B2GP-PLYP-D3(BJ)//ωB97X-D3(BJ) gives the gas-phase ion-pair formation e⁻ + BMe(NMe2) → BMe⁺ + NMe2⁻ + e⁻ (remark: not checked against measurements) a thermochemical threshold energy at 0 K of 12.36 eV.
RPBE//r²SCAN+rVV10 gives the reaction H* + H* → H2(g) (recombinative desorption) at neighbouring atoms of two dimers in one row (Ge-H and Ge-H) on H-covered Ge(001)-2×1, with one C atom as the first atom's partner in its dimer (2.56 nm² cell) (remark: not checked against measurements) a reaction energy (to the separated products) of 1.02 eV, a reaction energy (to the adsorbed products, before desorption) of 1.05 eV and a desorption energy of the gaseous product of -0.03 eV.